Within rev-vdW-DF2, CH2C(O)CHCCHC* → CHC(O)CHCCHC* + H* on Ru(0001) is found to have a C-H distance in the transition state (breaking bond) of 1.66 Å, a magnitude of the transition state's imaginary frequency (rigid slab) of 850 cm-1, a net Bader charge on the adsorbate in the transition state of -1.49 e and a zero-point correction to the forward barrier of -0.15 eV.